Compound & Symmetry & Theory & Volume [Å³ per atom] \\
\hline
Cs$_{6}$K$_{4}$AgAuBi$_{4}$ & C2/m, No. 12 & PBEsol & 41.8 \\